Calculated properties

H atom transfer from adsorbed CH₃CHCH to the Si-terminated TaSi₂(101̄2) surface, leaving CH₂CHCH* | r2SCAN+rVV10//rev-vdW-DF2 (remark: the same calculation in rev-vdW-DF2 missed its lab check) | activation barrier from the adsorbed reactant: 1.45 eV
CH₃OH(ads) → CH₂OH(ads) + H(ads) on the Ru(101̄5) surface | RPBE//rev-vdW-DF2 | activation barrier from the adsorbed reactant: 0.63 eV | energy of the transition state relative to the gas-phase reactant: 0.23 eV
SiH₂I(ads) → SiH₂(ads) + I(ads) on the Mo(321) surface | rev-vdW-DF2 (remark: this method missed its lab check; the saddle is mainly another motion than the bond's breaking) | activation barrier from the adsorbed reactant: 0.14 eV
scission of surface-bound SiF(CH₃)₂ into surface-bound SiFCH₃ and CH₃ on Ir(111) | RPBE//rev-vdW-DF2 | activation barrier from the adsorbed reactant: 0.46 eV
decomposition of Al(C₂H₅)₃* to Al(C₂H₅)₂* + C₂H₅* on the (111) face of Al₃Sc terminated by both aluminum and scandium and carrying 16.4 Al adatoms per square nanometer, supercell area of 1.16 nm² | rev-vdW-DF2 (remark: this method missed its lab check on clean surfaces' barriers; the surface itself rearranges; an adsorbed state may be short-lived) | activation barrier from the adsorbed reactant: 0.26 eV
SiOC(CH₃)(CHC(CH₃)(O))* → acac* + Si* on the Rh(111) surface, acac: acetylacetonate | rev-vdW-DF2 (remark: this method missed its lab check) | activation barrier from the adsorbed reactant: 0.75 eV
the reaction CH3C(CH2)(CH3)NH2* → CH3C(CH2)CH3* + NH2* on N/Ti-terminated TiN(100) | RPBE//rev-vdW-DF2 | activation barrier from the adsorbed reactant: 0.77 eV
decomposition CH₂* → CH* + H* over MnP-structured RhSi (011), Si termination, axes b < a < c | optB88-vdW//rev-vdW-DF2 (remark: the same calculation in rev-vdW-DF2 missed its lab check) | activation barrier from the adsorbed reactant: 1.42 eV
transfer of one CH₃CH(CH₂)CH₃ ligand from adsorbed Al(CH₃CH(CH₂)CH₃)2F to the Al/Ni-terminated NiAl(110) surface to leave adsorbed Al(CH₃CH(CH₂)CH₃)F | rev-vdW-DF2 (remark: this method missed its lab check) | activation barrier from the adsorbed reactant: 0.34 eV | energy of the transition state relative to the gas-phase reactant: -1.39 eV
reaction cyclo[CH(SiCl₂)CHCHCHCH]* → (Cp)* + SiCl₂* on Si-terminated NiSi₂(111) | optB88-vdW//rev-vdW-DF2 (remark: the same calculation in rev-vdW-DF2 missed its lab check; a much lower path may exist) | activation barrier from the adsorbed reactant: 1.52 eV
decomposition of chemisorbed or physisorbed CH₂NH to surface-bound CHNH and H on Ni/Si-terminated NiSi(111) | RPBE//rev-vdW-DF2 | activation barrier from the adsorbed reactant: 0.85 eV | energy of the transition state relative to the gas-phase reactant: -0.84 eV
the reaction cyclo[CH2CH2CH2CHCH]* → cyclo[CH2CH2CHCHCH]* + H* on Ni-terminated δ-Ni2Si(100) (axes b < a < c) | optB88-vdW//rev-vdW-DF2 (remark: the same calculation in rev-vdW-DF2 missed its lab check) | activation barrier from the adsorbed reactant: 0.99 eV | energy of the transition state relative to the gas-phase reactant: -0.57 eV